Calculated properties

diamond (C), Pb_C defect by HSE06 -> r_min(Pb–C), charge state q = +1 1.91 angstrom, Pb off-site displacement, q = +1 0.02 angstrom